At the ωB97M-V//r²SCAN+rVV10 level, the ligand transfer F* + SiCl4 → Cl* + SiFCl3, which hands Cl to the added Al atom (originally bonded to 5 F; already with 1 Cl in place of as many F) on α-AlF3(01-12) + 1 AlF3 (1.92 nm² surface cell) (remark: not checked against measurements) shows an energy of adsorption before the reaction step (negative if bound) of -0.62 eV, an overall reaction energy, separated reactants to separated products of 0.00 eV, a reaction energy from the separated reactants to the adsorbed products, before desorption of -1.04 eV and a desorption energy (E_des) of the gas-phase product of 1.04 eV. At the rev-vdW-DF2//r²SCAN+rVV10 level, the reaction GeCl2(g) + Cl* → GeCl3* (insertion in a surface bond) at a surface Si atom on chlorine-covered (111) surface of silicon (1.15 nm² supercell) (remark: not checked against measurements) shows an energy change on reactant adsorption (adsorbed minus separated) of -0.30 eV and a reaction energy ΔE (separated reactants → product) of 0.58 eV. According to RPBE//r²SCAN+rVV10, the reaction O-SiH2I* + H → O-SiH2* + HI (ligand's removal by a hydrogen atom; following O-H* + SiH2I2 → O-SiH2I* + HI; the grafted Si is bonded to one O of the surface) on α-cristobalite SiO2(101) surface with 4.9 single silanol groups/nm² (1.63 nm² supercell) (remark: not checked against measurements; no other adsorption site was searched) has an energy change on reactant adsorption (adsorbed minus separated) of 0.08 eV. At the r²SCAN+rVV10 level, the ligand transfer O* + SOCl2 → O-SOCl* + Cl*, which hands Cl to a top Ga atom (originally bonded to 3 O) on bare β-Ga2O3(010) (1.37 nm² cell) (remark: not checked against measurements; the surface is metastable, as it has a lower form) shows an energy of adsorption before the reaction step (negative if bound) of -1.35 eV, a reaction energy relative to the separated reactants of -3.16 eV and an energy of reaction at the most stable site found, referenced to the separated reactants of -3.63 eV. According to r²SCAN+rVV10, the reaction H2O(g) → OH* + H* (dissociative adsorption; OH goes to the Ga rest atom and H to the Ga adatom) at an adatom and the nearest rest atom (bare Ga and bare Ga) on clean GaN(0001) surface with gallium adatoms in a (2×2) arrangement (1.05 nm² surface cell) (remark: not checked against measurements) has an energy of adsorption before reaction, with negative values for bound states of -1.39 eV and a reaction energy from separated reactants to product of -1.75 eV. At the RPBE//r²SCAN+rVV10 level, the reaction RuCp2 → C10H9Ru* + H* (dissociative adsorption) on Ru(0001)-(2×2)-O surface (0.25 ML, hcp sites) (1.01 nm² surface cell) (remark: not checked against measurements) shows an energy of adsorption before reaction, with negative values for bound states of 0.52 eV, a reaction energy from separated reactants to product of 1.02 eV and a reaction energy for the lowest-energy site found, from separated reactants to product of 0.84 eV. At the RPBE//r²SCAN+rVV10 level, the reaction O-H* + SiMe3(NMe2) → O-SiMe3* + HNMe2 (first ligand exchange) on β-Si3N4(0001) with 6.0 OH and 6.0 NH per nm² (1.50 nm² cell) (remark: not checked against measurements) shows an energy of adsorption before reaction, with negative values for bound states of -0.05 eV, a reaction energy ΔE, separated reactants → separated products of -0.47 eV, an overall reaction energy at the best site found, separated reactants to separated products of -0.52 eV, a reaction energy from separated reactants to adsorbed products, before desorption of -0.76 eV and an E_des of the gaseous product of 0.29 eV. According to r²SCAN+rVV10, the etch step (*Ge)(*GeH)2GeH + HF(g) → (*Ge)(*GeH)GeHF + *GeH2 (HF breaking the Ge-Ge chain bond) on Ge(110), with one H on each top Ge atom (1.36 nm² cell) (remark: not checked against measurements) has an energy change on adsorption of the intact reactant (negative if bound) of -0.17 eV and a product energy relative to the separated reactants of 0.55 eV. At the ωB97M-V//r²SCAN+rVV10 with a CCSD(T) cluster correction level, the reaction SiH4(g) + H* → SiH3* + H2(g) (exchange with a surface group; the molecule's Si atom gives one of its own H atoms to the leaving group, and takes the surface's) at a surface Si atom on 4H-SiC(0001):H (0.98 nm² surface cell) (remark: not checked against measurements) shows an energy of adsorption before reaction, with negative values for bound states of -0.17 eV, a reaction energy ΔE, separated reactants → separated products of 1.94 eV, a reaction energy from separated reactants to adsorbed products, before desorption of 1.89 eV and an E_des of the gaseous product of 0.05 eV. At the ωB97M-V//r²SCAN+rVV10 with a CCSD(T) cluster correction level, the reaction C2H2(g) → C2H2* (addition to dangling bonds; one C atom bonds to each site) at the two atoms of one dimer (bare Ge and bare Ge) on otherwise H-covered Si(001)-2×1 (2.36 nm² cell) (remark: not checked against measurements) shows an energy of adsorption before reaction, with negative values for bound states of -0.46 eV and a reaction energy from separated reactants to product of -2.13 eV. At the RPBE//r²SCAN+rVV10 level, the etch step CF3I(g) → CF3 (on 1 O) + I (on 2 Hf) (CF3I breaking its C-I bond) on clean m-HfO2(001) (1.06 nm² surface cell) (remark: not checked against measurements; the surface is metastable, as it has a lower form) shows an energy of adsorption before the reaction step (negative if bound) of 0.17 eV and a reaction energy relative to the separated reactants of -1.43 eV. According to HSE06-D3(BJ)//r²SCAN+rVV10, the ligand transfer F* + Sn(acac)2 → acac* + SnF(acac), which hands acac to a top Zr atom (originally bonded to 5 F and 3 O) on ZrO2(-111) (monoclinic, fluorinated surface, 18.0 F/nm²) (1.33 nm² surface cell) (remark: not checked against measurements; the starting site has a lower form; the surface is metastable, as it has a lower form) has an energy of adsorption before the reaction step (negative if bound) of -0.96 eV, an overall reaction energy, separated reactants to separated products of -0.78 eV, a reaction energy from the separated reactants to the adsorbed products, before desorption of -2.18 eV and a desorption energy (E_des) of the gas-phase product of 1.40 eV.